Calculations on XeF2 on clean Rh(111) (coverage 1.01 per nm², reacted: split into Xe (on Rh) and 2 × F (on Rh), 2 Xe-F bonds opened) with r2SCAN+rVV10 yield a shortest adsorbate–surface Xe–Rh distance of 2.94 angstrom and a shortest adsorbate–surface F–Rh distance of 2.21 angstrom.